1. BaPdIn(110) surface [P2_13], 10.1 Å thick film: r2SCAN DOS near EF (about ±0.2 eV) 0.642 states/eV per atom
2. In6GaBi2(001) surface [C2/m], 7.9 Å thick film: PBEsol DOS near EF (about ±0.2 eV) 0.460 states/eV per atom
3. BaSr2Ga2Si2, (010) film, about 12 Å thick (on the ordered crystal's own axes): PBEsol DOS near EF (about ±0.2 eV) 0.589 states/eV per atom
4. Nb3Ir4Zn(110) surface [P4/mmm], 8.1 Å thick film: r2SCAN DOS near EF (about ±0.2 eV) 0.848 states/eV per atom
5. SrRu2Ge2 [I4/mmm]: r2SCAN DOS near EF (about ±0.2 eV) 0.397 states/eV per atom
6. EuPd3(111) surface [Pm-3m], 9.5 Å thick film: HSE06 DOS near EF (about ±0.2 eV) 0.362 states/eV per atom, spin polarization around the Fermi energy 33.08 %, maximum atom-resolved spin moment 6.940 μ_B
7. Ti2PtNi2 [P4/mbm]: r2SCAN DOS near EF (about ±0.2 eV) 0.583 states/eV per atom
8. PdCu3(10-10) surface [P6_3/mmc], 9.0 Å thick film: HSE06 DOS near EF (about ±0.2 eV) 0.203 states/eV per atom